Simulation summary

Q: What does r2SCAN molecular dynamics give for the recoil ejection of Al from the surface of α-Al$_{2}$O$_{3}$(0001) surface with 15.3 nm⁻² bridging OH groups (kick along the outward normal to the Al atom, which has 6 Al-O bonds to the surface and lies 1.76 Å below the highest atom, 1.37 nm² cell at 0 K, one trajectory after a recoil of 8.111 eV, the departing fragment being the kicked atoms with any ligands that hung on them, less any that have broken away) (remark: may be off, as the trajectory didn't conserve energy well)?
A: The kinetic energy of the departing fragment along the normal (at 144.17 fs) is 1.31 eV, the kinetic energy of the departing fragment along the normal (at 160.67 fs) is 1.06 eV, the kinetic energy of the departing fragment along the normal (at 230.69 fs) is 0.26 eV and the kinetic energy of the departing fragment along the normal (at 259.24 fs) is 0.36 eV.

Task: estimate the r2SCAN molecular dynamics result for the recoil ejection of MoH from the surface of initially bare Mo(110), then modified (added H: 14.3 per nm²) (kick along the outward normal to the group MoH as a whole with ligands that it shared with its neighbours, which has 10 Mo-Mo, 2 Mo-H and 2 H-Mo bonds to the surface and whose Mo lies 1.08 Å below the highest atom, 0.84 nm² cell at 0 K, one trajectory after a recoil of 8.426 eV, the departing fragment being the kicked atoms with any ligands that hung on them, less any that have broken away).
Answer: kinetic energy of the departing fragment along the normal (at 144.26 fs) 0.68 eV and kinetic energy of the departing fragment along the normal (at 194.8 fs) 0.38 eV

Q: What does r2SCAN molecular dynamics give for the recoil ejection of AlCl from the surface of initially clean Al(110) surface with Cl at a coverage of 13.3 × 10¹⁴ cm⁻² (kick along the outward normal to the group fragment of 1 Al and 1 Cl as a whole with ligands that it shared with its neighbours, which has 6 Al-Al and 1 Cl-Al bonds to the surface and whose Al lies 5.69 Å below the highest atom, 0.90 nm² cell at 0 K, one trajectory after a recoil of 6.039 eV, the departing fragment being the kicked atoms with any ligands that hung on them, less any that have broken away) (remark: may be off, as the trajectory didn't conserve energy well)?
A: The kinetic energy of the departing fragment along the normal (at 202.88 fs) is 0.53 eV, the kinetic energy of the departing fragment along the normal (at 245.74 fs) is 0.38 eV, the kinetic energy of the departing fragment along the normal (at 311.96 fs) is 0.22 eV, the kinetic energy of the departing fragment along the normal (at 397.67 fs) is 0.05 eV, the kinetic energy of the departing fragment along the normal (at 471.69 fs) is 0.27 eV and the kinetic energy of the departing fragment along the normal (at 534.02 fs) is 0.24 eV.

Q: What does r2SCAN molecular dynamics give for the recoil ejection of ZnCl from the surface of a-InGaZnO$_{4}$ with OH (reconstructed) + 5.2 HCl nm⁻² (E$_{recoil}$ = 4.243 eV applied to ZnCl as a whole along the outward surface normal, 1 Zn-O and 2 Zn-Cl surface bonds, Zn 1.47 Å below the topmost atom, 1.16 nm² cell, 0 K, single trajectory, desorbing fragment = kicked atoms and any ligands dragged along, minus those lost) (remark: a learned potential made the glass)?
A: The kinetic energy of the departing fragment along the normal (at 19.3 fs) is 3.52 eV, the kinetic energy of the departing fragment along the normal (at 40.3 fs) is 2.38 eV, the kinetic energy of the departing fragment along the normal (at 65.8 fs) is 1.31 eV, the kinetic energy of the departing fragment along the normal (at 106.3 fs) is 0.66 eV, the kinetic energy of the departing fragment along the normal (at 154.3 fs) is 0.34 eV and the kinetic energy of the departing fragment along the normal (at 223.3 fs) is 0.29 eV.

Q: What does r2SCAN molecular dynamics give for the recoil ejection of HfCl from the surface of rearranged form of bare monoclinic HfO2(001), then modified (added HCl: 0.9 per nm²) (kick along the outward normal to the group HfCl as a whole with ligands that it shared with its neighbours, which has 5 Hf-O and 1 Cl-Hf bonds to the surface and whose Hf lies 1.97 Å below the highest atom, 1.06 nm² cell at 0 K, one trajectory after a recoil of 18.75 eV, the departing fragment being the kicked atoms with any ligands that hung on them, less any that have broken away)?
A: The kinetic energy of the departing fragment along the normal (at 13.3 fs) is 17.02 eV, the kinetic energy of the departing fragment along the normal (at 26.8 fs) is 14.63 eV, the kinetic energy of the departing fragment along the normal (at 40.3 fs) is 12.74 eV, the kinetic energy of the departing fragment along the normal (at 55.3 fs) is 11.28 eV, the kinetic energy of the departing fragment along the normal (at 71.8 fs) is 9.35 eV and the kinetic energy of the departing fragment along the normal (at 91.3 fs) is 6.45 eV.